First-principles data

r2SCAN+rVV10 shifted to the HSE06 gap gives C17H10ClN3O2 (space group P-1, #2) a long-wavelength refractive index of 1.96, an ion-clamped dielectric constant of 3.83, a real refractive index (589 nm) of 2.08, a static electronic birefringence of 0.755, a double refraction for 589 nm light of 0.952 and a νd of 8.1.

DFT (r2SCAN) predicts that Zr4RhZn (space group P4/mmm) has a number of interstitial electrons per formula unit of 0.30.

DFT (r2SCAN) predicts that Mg5Pd6Cu (space group Immm, #71) has a density of states at the Fermi level of 0.33 per eV per atom.

DFT (r2SCAN) predicts that LaAuAsO (space group P4/nmm) has a density of states at the Fermi level of 0.61 per eV per atom.

DFT (r2SCAN) gives orthorhombic ZnSnN2 (space group Pna21) a shear modulus of 70.3 GPa, a tensile modulus of 183 GPa, a Poisson coefficient of 0.30, a density ρ of 6.54 g/cm^3, an inverse volume compressibility of 151 GPa and a universal elastic anisotropy index of 0.13.

r2SCAN+rVV10 shifted to the HSE06 gap predicts that Gd2Te3 (space group Pnma) has a refractive index n along [100] at λ = 589 nm of 3.76, a refractive index along the b axis at 589 nm of 3.52 and an index of refraction for c-polarized light (589 nm) of 3.78.

r2SCAN+rVV10 shifted to the HSE06 gap gives Tl2NbOCl5 (space group I4mm, #107) a long-wavelength refractive index of 2.06, an ion-clamped dielectric constant of 4.23, a real refractive index (589 nm) of 2.13, a static electronic birefringence of 0.025, a double refraction for 589 nm light of 0.047 and a νd of 19.

r2SCAN shifted to the HSE06 gap gives BaBi7Ti6O24 (space group P1, #1) a calculated absorption threshold measured from the band-gap energy of 0.45 eV, an E_onset (direct absorption, α = 10/μm) of 4.31 eV, a direct optical absorption coefficient α at λ = 589 nm of 4.2 per μm and a η_max of an ideal 0.5 μm thick solar cell (direct transitions only) of 17.9 %.

DFT (r2SCAN) predicts that CuAgAu2 (space group I4/mmm, #139) has an interband contribution to ε2 at 3 eV of 8.3 and an interband contribution to ε2 at 5 eV of 4.7.

r2SCAN+rVV10 predicts that Cs3PdAu2Br9 (space group P-3m1, #164) has a mean atomic volume of 30.1 A^3/atom.

DFT (r2SCAN) gives VPd5Pt6 (space group Cmmm) a ratio of absorption cross-section to particle volume for a small sphere suspended in water at wavelengths of 400 to 700 nm of 9.6 μm²/μm³ and a ratio of absorption cross-section to particle volume for a small sphere suspended in water at wavelengths of 700 to 1350 nm of 2.1 μm²/μm³.

r2SCAN+U+rVV10 predicts that C4H16Mn2N2O14P2 (space group P21/c, #14) has a mean atomic volume of 8.8 A^3/atom.

DFT (r2SCAN) gives ScPt2Si3 (space group C2/m, #12) a formation energy from the elements of -0.84 eV per atom.

DFT (r2SCAN) predicts that Nb2FeSi2 (space group Immm, #71) has a number of 4d electrons per niobium atom in filled states of 4.4, a normalized first moment of the occupied Nb 4d projected density of states about EF of -2.65 eV, a number of 3d electrons per iron atom in filled states of 6.9, a normalized first moment of the occupied Fe 3d projected density of states about EF of -2.42 eV, a number of 3p electrons per silicon atom in filled states of 2.9 and a normalized first moment of the occupied Si 3p projected density of states about EF of -4.25 eV.

hybrid DFT (HSE06) gives LiHfNiAl (space group F-43m, #216) a calculated energy band gap of 1.04 eV.

DFT (r2SCAN) gives AuCu3-type MgPd3 an interband contribution to ε2 at 3 eV of 10 and an interband contribution to ε2 at 5 eV of 4.5.

DFT (r2SCAN) predicts that Hf3FeRu2 (space group P4/mmm, #123) has a formation energy from the elements of -0.62 eV per atom.

DFT (r2SCAN) gives SrZr3N4 (space group R-3m) a Sr 4d partial density of states at the Fermi level per eV per Sr atom of 0.22, a Zr 4d partial density of states at the Fermi level per eV per Zr atom of 0.38 and a N 2p partial density of states at the Fermi level per eV per N atom of 0.074.

r2SCAN+U gives InV2O5 (space group Cmcm) an EFG Vzz (In) of -4.34 ×10²¹ V/m², an EFG asymmetry parameter η at the In site of 0.95, an absolute value of the nuclear quadrupole coupling constant of indium of 81.0 MHz, a highest NQR transition frequency for In of 12.5 MHz, an EFG Vzz (V) of -3.44 ×10²¹ V/m² and an EFG asymmetry parameter η at the V site of 0.78.

DFT (r2SCAN) gives WRhPt3 (space group C2/c, #15) a mean Bader effective charge QB of W of 1.35 e, a mean Bader effective charge QB of Rh of -0.06 e and a mean Bader effective charge QB of Pt of -0.43 e.

DFT (r2SCAN) predicts that monoclinic CDP (space group P21/m, #11) has an electron effective mass m* of 0.48 m₀.

DFT (r2SCAN) gives Ca8Rh2Au (space group Cm, #8) a distance between the nearest calcium and rhodium atoms of 2.86 Å and a distance between the nearest calcium and gold atoms of 3.08 Å.

DFT (r2SCAN) gives AuBe5-type UPt5 a U 6d partial density of states at the Fermi level per eV per U atom of 0.19, a U 5f partial density of states at the Fermi level per eV per U atom of 1.70 and a Pt 5d partial density of states at the Fermi level per eV per Pt atom of 0.33.

DFT (r2SCAN) gives Cu2F5 (space group C2/c) a mean Bader effective charge QB of Cu of 1.63 e and a mean Bader effective charge QB of F of -0.65 e.

r2SCAN+rVV10 gives Sn3O4 (tritin tetraoxide) (space group P21/c, #14) a bulk modulus of 42 GPa.

DFT (r2SCAN) predicts that Sc2MgRh (space group P4/mmm, #123) has a real part ε1 of the complex permittivity for 633 nm light of -4.2 and an imaginary dielectric function ε2(633 nm) of 15.

DFT (r2SCAN) gives the 119Sn Mössbauer spectrum of Ca2Ag3Al4Sn (space group P-4m2) a Sn Mössbauer shift δ (w.r.t. CaSnO3 or SnO2) of 1.84 mm/s, a Mössbauer quadrupole splitting of tin of 0.58 mm/s, an EFG Vzz (Sn) of -7.01 ×10²¹ V/m² and an EFG asymmetry parameter η at the Sn site of 0.00.

DFT (r2SCAN) gives Cu3VTe3S (space group R3m, #160) a number of 3d electrons per copper atom in filled states of 9.7, an occupied Cu 3d band center relative to the valence band maximum of -2.89 eV, a number of 3d electrons per vanadium atom in filled states of 4.0, an occupied V 3d band center relative to the valence band maximum of -2.45 eV, a number of 5s electrons per tellurium atom in filled states of 1.8 and an occupied Te 5s band center relative to the valence band maximum of -11.67 eV.

DFT (r2SCAN) gives the Mössbauer signal from 193Ir nuclei in La2NbIr4Ge3 (space group P-4m2, #115) a site-averaged isomer shift δIS (rel. to Ir metal) of 0.36 mm/s.

r2SCAN+U gives BaSrInWO6 (space group C2/c, #15) a distance between the nearest tungsten and oxygen atoms of 1.91 Å, a distance between the nearest indium and oxygen atoms of 2.15 Å, a distance between the nearest strontium and oxygen atoms of 2.60 Å and a distance between the nearest barium and oxygen atoms of 2.78 Å.

r2SCAN shifted to the HSE06 gap gives NaTa(BO3)2 (space group R-3, #148) a refractive index perpendicular to the c axis at 589 nm of 1.87 and an index of refraction for c-polarized light (589 nm) of 1.75.

r2SCAN+rVV10 shifted to the HSE06 gap gives Cs2Pm2ZrSe6 (space group C2/m) (remark: 4f levels left out) a calculated absorption threshold measured from the band-gap energy of 0.63 eV, an E_onset (direct absorption, α = 10/μm) of 2.96 eV, a direct optical absorption coefficient α at λ = 589 nm of 0.00 per μm and a η_max of an ideal 0.5 μm thick solar cell (direct transitions only) of 5.0 %.